Simulation summary

crystal & space group & system & method & remark & result \\
\hline
alpha-aluminum(III) oxide & R-3c, #167 & P substitutional on O, net magnetization 0 μB (q = +3), 1 μB (q = +2), metastable geometry for q = +2 & DD-r2SCAN & it has rearranged away from the named sites; one charge is never the lowest (negative U); one vibration describes it poorly; such values missed their lab check & Huang Rhys factor (charge +3, from the geometry of charge +2) 34; effective phonon energy (charge +3, along the +3/+2 configuration coordinate) 39 meV; Huang Rhys factor (charge +2, from the geometry of charge +3) 36; effective phonon energy (charge +2, along the +3/+2 configuration coordinate) 51 meV; emission width at 0 K (electron capture at charge +3) 0.56 eV; emission width at 0 K (hole capture at charge +2) 0.57 eV \\
the reaction Ru(dmbd)(CO)3(g) + 3 N2H4(g) → Ru(s) + 6 HCN(g) + 3 CO(g) + 8 H2(g) & - & dmbd: 2,3-dimethylbutadiene & rev-vdW-DF2 & this method missed its lab check, putting depositions too far uphill & electronic reaction energy 10.63 eV; reaction free energy with each gas at 1 bar (200 °C) -0.28 eV; reaction free energy with each gas at 1 bar (300 °C) -2.08 eV; reaction free energy with each gas at 1 bar (400 °C) -3.89 eV \\